Simulation summary

crystal & symmetry & functional & Cd3HgS3Se–Zn3HgS3Se mixing energy (Pm endmembers as reference) [meV atom⁻¹] \\
\hline
ZnCd2HgS3Se & Pm & vdW-DF3-opt2 & 9.195 \\